Computed values

We ran hybrid DFT (HSE06) on Al2GaAs3 [I-4m2] and found that its calculated band gap is 2.08 eV.
When the neutral As vacancy (site 1 of 3) in Ga2SbAs [P3m1] (relative to the pure elements, supercell of 36 atoms) is calculated with MACE-MPA-0 (machine-learned potential), the E_form is 2.55 eV.
We ran PBE+D3(BJ) on Ta2W2SSe7 [Pm] and found that its average DOS within approximately ±0.4 eV of the Fermi level is 0.361 states/eV per atom.
We ran DFT (PBEsol) on In2AlP2As [Cm] and found that its formation energy is -0.30 eV/atom.
When LuThAl6 [P-6m2] is calculated with DFT (PBEsol), the mean atomic volume is 19.7 Å^3/atom.
We ran DFT (PBE) on a neutral Se interstitial in Zn2SeTe [P3m1] (36-atom cell) and found that its largest atomic shift in the host crystal is 1.230 Å.
When a Cl-on-O substitution in titanium(IV) oxide [Fd-3m] (substitution level 1/16) is calculated with DFT (PBEsol), the lattice constant a is 8.260 Å, the average distance from the impurity site to the 2 nearest atoms is 2.366 Å and the relative variation of the volume per atom is -3.010 %.
We ran DFT (PBE) on Mg2HfTiO6 [R3m] and found that its orientationally averaged electronic relative permittivity εr,∞ is 4.466.
We ran MACE-MPA-0 (machine-learned potential) on CoPtPd4Ni2 [R3m] and found that its mean atomic volume is 14.0 Å^3/atom.
When TaVC [P3m1] is calculated with MACE-MPA-0 (machine-learned potential), the stiffness matrix element C44 is 77.59 GPa, the VRH Poisson's ratio is 0.317, the polycrystalline longitudinal elastic wave velocity vl is 5.993 km s⁻¹, the polycrystalline transverse sound velocity is 3.099 km s⁻¹ and the θD from elastic constants is 444.0 K.
We ran DFT (PBEsol) on the (100) surface plane of Au3In [Pmmn] (d_slab = 9.4 Å) (remark: doubtful: it includes the strain energy of another functional's geometry) and found that its surface energy γ is 0.81 J/m^2.
We ran PET-MAD-S 1.6 (machine-learned potential) on the neutral Hf vacancy in HfZrCN [P4/mmm] (relative to the pure elements, supercell of 32 atoms) and found that its E_form is 4.22 eV.
When a free-standing 2D crystal of Hf4ZrSe10 [C2/m] (number of layers: 1) is calculated with vdW-DF-C09, the direction-averaged hole mass mh (harmonic mean) is 0.174 m_0.
We ran DFT (LDA) on the (101) surface of LaMn2Ge2 [I4/mmm] (11.4 Å film) and found that its work function is 4.70 eV.
We ran DFT (LDA) on a Pd-on-Cr substitution in manganese(II) chromite [I41md] (substitution level 1/8) and found that its substitution energy is 3.86 eV.
We ran DFT (PBEsol) on the (001) surface plane of MgCuAs [P4/nmm] (d_slab = 18.7 Å) and found that its surface energy γ is 0.66 J/m^2.
When the (010) surface plane of SrLaPd4As4 [C2/m] (d_slab = 4.3 Å) is calculated with DFT (PBEsol), the work function is 4.09 eV.
We ran MS2 on cobalt monophosphide [Pnma] and found that its calculated band gap is 0.00 eV.
Measurements on CrF3 (R-3c) find an ordered moment of 3 μB (rhombohedral VF3 type, for Cr, neutron diffraction). When CrF3 [R-3c] is calculated with SCAN, the maximum spin magnetic moment on a single atom is 2.838 μB.
When a neutral C interstitial in yttrium hexaboride [Pm-3m] (Y-rich limit, 28-atom supercell) is calculated with DFT (PBEsol), the E_form is 3.38 eV.
We ran vdW-DF2 on InSbTe3 [R3m] (remark: doubtful) and found that its average DOS within approximately ±0.2 eV of the Fermi level is 0.165 states/eV per atom.
When Sc3Al2N5 [C2/m] is calculated with DFT (PBEsol), the lattice constant a is 10.09 Å, the unit-cell edge length b is 3.048 Å, the length of lattice vector c is 7.494 Å, the mass per unit volume is 4.253 g/cm³, the average nearest-neighbor distance ⟨dNN⟩ is 2.114 Å and the conventional-cell β is 118.7 deg.
When Zr3CN [R-3] is calculated with DFT (PBE), the average DOS within approximately ±0.2 eV of the Fermi level is 0.722 states/eV per atom.
When a Mo-on-Nb substitution in hexagonal niobium diboride (substitution level 1/8) is calculated with r2SCAN+D3(BJ)-ATM, the average DOS within approximately ±0.4 eV of the Fermi level is 0.311 states/eV per atom.
When the (0001) surface of alpha-quartz GeO2 [P3121] (9.4 Å film) is calculated with DFT (LDA), the electron affinity (EA) is 5.44 eV.
We ran SevenNet-0 (machine-learned potential) on a Hg-on-Ga substitution in InGaAl2N4 [Pm] (substitution level 1/4) and found that its substitution energy is 3.91 eV.
We ran optB88-vdW on the (001) surface plane of MoGeSi [Cmcm] (d_slab = 7.0 Å) and found that its calculated band gap is 0.00 eV.
When a neutral Sn-on-Si antisite in SnSiO4 [P-421m] (24-atom cell, from the pure elements) is calculated with DFT (PBEsol) (remark: doubtful), the E_form is 3.65 eV.
In the lab, SiO2 (phase not stated) shows an electron affinity of 0.9 eV. We ran PBE+D3(BJ) on the (110) surface plane of silicon(IV) oxide [I-4] (d_slab = 18.8 Å) and found that its electron affinity (EA) is 4.35 eV.
When Lu substituting for La in LaY3Se4 [Pm-3m] (1 in 4) is calculated with DFT (r2SCAN), the lattice constant a is 5.825 Å, the average distance from the impurity site to the 6 nearest atoms is 2.796 Å and the relative variation of the volume per atom is -1.669 %.
We ran DFT (r2SCAN) on the (110) surface of CoCu2Ti [P4mm] (8.6 Å film) and found that its work function is 4.61 eV.
When the (100) surface of GaSb [I-4m2] (10.9 Å film) is calculated with DFT (PBEsol), the average DOS within approximately ±0.2 eV of the Fermi level is 0.369 states/eV per atom.